At the HSE06 level, a (101) slab of HfMoN in No. 129 (8.8 Å film) shows a calculated band gap of 0.00 eV.